- Na3LiPb3O8 (space group R-3m): r²SCAN m$_{h}$* (ab plane) 10 m0, hole eff. mass (c direction) 6.9 m0
- HfN$_{8}$Na$_{4}$U$_{3}$ (space group R-3m): r²SCAN m$_{h}$* (ab plane) 48 m0, hole eff. mass (c direction) 49 m0